First-principles data

CoIn6Bi2 (P-62m), (10-10) surface, 20.7 Å film
functional: vdW-DF3-opt1
remark: doubtful
density of states N(E) averaged over approximately E_F ± 0.2 eV: 0.544 states/eV per atom

monoclinic Hf3Zr5C2N2 (C2, monoclinic)
functional: OFR2
density of states N(E) averaged over approximately E_F ± 0.4 eV: 0.507 states/eV per atom

monoclinic Au2Ag7Ga2 (C2/m, monoclinic)
functional: DFT-PBEsol
remark: without LO-TO splitting
highest phonon wavenumber at q = 0 (without LO–TO splitting): 201 cm-1

tetragonal K2HF (P4/mmm, tetragonal), Ba dopant on a K site (next to 4 F and 2 H), 1 in 16
functional: MACE-MPA-0+D3(BJ) (machine-learned potential)
substitution energy: 0.11 eV